DFT results

LuMgCuAs2 (lutetium magnesium copper arsenide) (P3m1) / HSE06 / volume per atom: 20.2 Å3/atom